At the DFT (PBEsol) level, Cu2KAs2 in I4/mmm, No. 139 shows a mean density of states in a window of roughly ±0.2 eV centred on EF of 0.292 states/eV per atom, an intraband plasma frequency ωp (isotropic average) of 4.272 eV, a ħω_p,ab of 4.259 eV, a Drude plasma energy ħω_p along the c axis of 4.299 eV, a direction-averaged resistivity scaling figure of merit (ρ0λ) of 18.28 10⁻¹⁶ Ω m² and an in-plane ρλ product of 18.11 10⁻¹⁶ Ω m².
At the optB88-vdW level, YRu2P2 in I4/mmm (on the lattice of ScRu2P2) shows a mean density of states in a window of roughly ±0.2 eV centred on EF of 0.368 states/eV per atom.
At the DFT (PBEsol) level, PdZr2P3 in P-4m2, No. 115 shows a mean density of states in a window of roughly ±0.2 eV centred on EF of 0.354 states/eV per atom, a G_Hill of 45.62 GPa, a Young's modulus (Voigt–Reuss–Hill average) of 124.2 GPa, a C11 of 219.0 GPa, a C12 of 121.7 GPa and a C13 of 110.9 GPa.
At the DFT (PBEsol) level, Ra2YMoO6 in Fm-3m (+1.5% biaxial strain in the (001) plane, other dimensions held) shows a mean density of states in a window of roughly ±0.2 eV centred on EF of 0.367 states/eV per atom, a strain energy per atom of 7.318 meV per atom and a mean in-plane stress (negative in compression) of 4.990 GPa.